Simulation summary

compound, case, method, remark, "segregation energy at the most stable site, relative to a substitutional site in bulk Ru (negative = favorable segregation) [eV]"
P at the (11-22)[1-100] symmetric tilt grain boundary of hcp Ru, one solute atom per 0.95 nm², RPBE, the same calculation in r2SCAN missed its lab check, -0.61